Computed values

According to HSE06, KNa₂At₃ in P-3m1 has a calculated Eg of 3.51 eV.
According to HSE06, ordered NaBr₀.₇₅Cl₀.₂₅ in Pm-3m has a calculated Eg of 5.53 eV.
According to r²SCAN, YBr₂Cl in P1 has a calculated Eg of 4.43 eV.
According to r2SCAN+rVV10, Sc2PdRh in P4/mmm has a calculated Eg of 0.00 eV.
According to evGW0@PBEsol, Sn₂HfS₅Se in Cm (uniaxial strain ε = -4.5% along [001]) has a calculated Eg of 1.48 eV.
At the HSE12s+SOC level, Mo2Ag2Cu in I4mm (at 8 GPa) shows a calculated Eg of 0.00 eV.
At the rVV10+SOC level, MoHfS₂Te₂ in P-3m1 (remark: doubtful) shows a calculated Eg of 0.00 eV.
At the HSE06 level, MnZrSr₂O₆ in Fm-3m (remark: not the ground state) shows a calculated Eg of 3.43 eV.
According to DD-r2SCANH, YGaCO in R-3m (-3% uniaxial strain along [1-100]) has a calculated Eg of 1.56 eV.
At the r²SCAN level, alpha-SnS in Pnma (at 1.5 GPa) shows a calculated Eg of 0.96 eV. When SnS (orthorhombic, Pnma) at ambient pressure is measured, the band gap is 1.1 eV (approximate).
According to GW (G0W0 from r2SCAN), ordered LiCl₀.₅I₀.₅ in I-42d (ε_biax = -1.5% in the (001) plane) has a calculated Eg of 7.03 eV.
According to HISS, Hg₅S₂SeTe₂ in C2/m has a calculated Eg of 0.00 eV.
At the r²SCAN level, PdNO2Br6 in Cmmm (at 1.5 GPa) shows a calculated Eg of 0.00 eV.
At the PBEsol+SOC level, Cs2KAg3C6 in C2/m shows a calculated Eg of 2.36 eV.
According to DD-RSH-CAM, La₃AsO₆ in R-3 has a calculated Eg of 4.44 eV.
At the HSE06 level, AlY₂ScO₆ in C2/m shows a calculated Eg of 5.89 eV.
According to GW (G0W0 from r2SCAN), LiCuAl2Se4 in I-4 has a calculated Eg of 2.88 eV.
According to M06-SX, InAlPAs in P-4m2 (on the lattice of InAlPSb) has a calculated Eg of 1.19 eV.
At the SCAN+rVV10 level, CoMnSe₂ in P-4m2 shows a calculated Eg of 0.00 eV.
At the HSE06 level, Ga₂BaS₂Te₂ in Cccm shows a calculated Eg of 2.18 eV.
According to r2SCAN+D3(BJ), Zr₂SSeTe₂ in P3m1 (uniaxial strain ε = +0.5% along [11-20]) has a calculated Eg of 0.00 eV.
At the r²SCAN level, LiSrAs in P4/nmm (on the lattice of LiSrP) shows a calculated Eg of 1.02 eV.
According to HISS, ScHfMo4 in F-43m (at 5 GPa) has a calculated Eg of 0.00 eV.
At the mBEEF level, ordered In₀.₄Sc₀.₆N in C2/m shows a calculated Eg of 1.69 eV.